{"formula": "Be3Zn4S5Se2", "sg": "R3m", "case": "sheared by +4.5% between the [1-100] and [0001] axes", "xc": "HSE", "mean distance to the nearest neighbour [Å]": 2.227, "shortest distance from Be to its first shell of neighbours [Å]": 2.085, "longest distance from Be to its first shell of neighbours [Å]": 2.280}
{"formula": "CdZn3O4", "sg": "Cm", "xc": "r²SCAN", "mean distance from the Cd site to its 4 nearest neighbours [Å]": 2.166}
{"formula": "CO2", "sg": "Pbcn", "case": "-0.75% biaxial strain in the (100) plane", "xc": "rVV10", "energy relative to the unstrained cell [meV/atom]": 0.098, "mean in-plane stress, positive in tension [GPa]": -0.150}
{"formula": "InGaPSb", "sg": "Pmmm", "xc": "GGA-PBEsol", "density [g/cm³]": 6.685, "mean distance to the nearest neighbour [Å]": 2.942, "lattice constant a [Å]": 3.596, "lattice constant b [Å]": 4.658, "lattice constant c [Å]": 5.002, "mean distance from the P site to its 12 nearest neighbours [Å]": 3.147}